Computed values

r2SCAN gives non-crystalline Ta2O5/Nb2O5-doped ZrO2 (20.5 mol% Ta2O5 and 3.7 mol% Nb2O5) (remark: a learned potential made the glass) an ε_s of 21.171.
r2SCAN gives non-crystalline Al2O3-HfO2 (27.6 mol% HfO2, balance Al2O3) (remark: a learned potential made the glass) an ε_s of 9.718.
r2SCAN predicts that non-crystalline Al2O3-HfO2-La2O3-SiO2 (38.5 mol% HfO2, 15.4 mol% La2O3 and 7.7 mol% SiO2, balance Al2O3) (remark: a learned potential made the glass) has an ε_s of 13.596.
r2SCAN predicts that amorphous Al59Ba14Hf14Si13 oxynitride with 48% N (remark: a learned potential made the glass) has an ε_s of 12.117.
r2SCAN gives non-crystalline Al2O3-GeO2-SiO2 (37.9 mol% Al2O3 and 6.9 mol% SiO2, balance GeO2) (remark: a learned potential made the glass) an ε_s of 8.856.
r2SCAN predicts that non-crystalline B2O3-SiO2-Al2O3-TiO2 (26.2 mol% TiO2, 21.4 mol% B2O3 and 16.6 mol% Al2O3, balance SiO2) (remark: a learned potential made the glass) has an ε_s of 6.112.
r2SCAN gives non-crystalline Te53Si25Ge22 (remark: a learned potential made the glass) an ε_s of 14.491.
r2SCAN predicts that non-crystalline Ta2O5-SiO2-TiO2 (25.6 mol% SiO2 and 24.1 mol% TiO2, balance Ta2O5) (remark: a learned potential made the glass) has an ε_s of 16.817.
r2SCAN predicts that amorphous Si59N41 at 2.619 g/cm³ (remark: a learned potential made the glass) has an ε_s of 11.658.
r2SCAN gives non-crystalline As46Se19Te19S16 (remark: a learned potential made the glass) an ε_s of 12.596.
r2SCAN predicts that non-crystalline In2O3/Al2O3-doped SnO2 (13.6 mol% In2O3 and 4.7 mol% Al2O3) (remark: a learned potential made the glass) has an ε_s of 15.101.
r2SCAN predicts that non-crystalline Al2O3-doped SiO2 (13 mol% Al2O3) (remark: a learned potential made the glass) has an ε_s of 4.547.
r2SCAN gives non-crystalline Hf0.52Al0.48O0.77N0.66 (remark: a learned potential made the glass) an ε_s of 18.209.
r2SCAN gives non-crystalline Se58Si34Ge8 (remark: a learned potential made the glass) an ε_s of 7.876.
r2SCAN predicts that non-crystalline Si0.59Al0.41O1.26N0.36 (remark: a learned potential made the glass) has an ε_s of 6.575.
r2SCAN gives amorphous Ta75Zr25 oxide (remark: a learned potential made the glass) an ε_s of 20.676.
r2SCAN gives non-crystalline Se43Te27Ge17As13 (remark: a learned potential made the glass) an ε_s of 13.177.
r2SCAN predicts that non-crystalline Se62Si38 (remark: a learned potential made the glass) has an ε_s of 6.023.
r2SCAN gives amorphous Zn50Ga23Zr16Al11 oxide (remark: a learned potential made the glass) an ε_s of 14.020.
r2SCAN gives non-crystalline ZrO2-HfO2-TiO2 (37 mol% HfO2 and 25 mol% TiO2, balance ZrO2) (remark: a learned potential made the glass) an ε_s of 22.736.
r2SCAN gives amorphous Hf52Ta38Sr10 oxide (remark: a learned potential made the glass) an ε_s of 17.878.
r2SCAN predicts that Si$_{0.65}$Sr$_{0.35}$O$_{0.895}$N$_{0.503}$ glass (remark: a learned potential made the glass) has an ε_s of 9.483.
r2SCAN gives non-crystalline La2O3-HfO2-SiO2 (44.9 mol% HfO2 and 10.1 mol% SiO2, balance La2O3) (remark: a learned potential made the glass) an ε_s of 24.123.
r2SCAN predicts that non-crystalline Se71As29 (remark: a learned potential made the glass) has an ε_s of 10.306.
r2SCAN predicts that amorphous Si93La7 oxynitride with 63% N (remark: a learned potential made the glass) has an ε_s of 8.387.
r2SCAN gives amorphous Si63Sr37 oxide (remark: a learned potential made the glass) an ε_s of 7.579.
r2SCAN+rVV10 gives non-crystalline Se69Te24In7 (remark: a learned potential made the glass) an ε(0) of 19.9.
r2SCAN gives non-crystalline Nb2O5-TeO2 (41.3 mol% TeO2, balance Nb2O5) (remark: a learned potential made the glass) an ε_s of 25.721.
r2SCAN gives non-crystalline Al2O3-P2O5-GeO2 (16.8 mol% P2O5 and 13.1 mol% GeO2, balance Al2O3) (remark: a learned potential made the glass) an ε_s of 7.262.
r2SCAN gives non-crystalline Ge39Te33Se28 (remark: a learned potential made the glass) an ε_s of 19.979.
r2SCAN gives amorphous Sn55In26Al19 oxide (remark: a learned potential made the glass) an ε_s of 14.397.
r2SCAN predicts that non-crystalline Si0.89Ca0.11O1.22N0.45 (remark: a learned potential made the glass) has an ε_s of 5.940.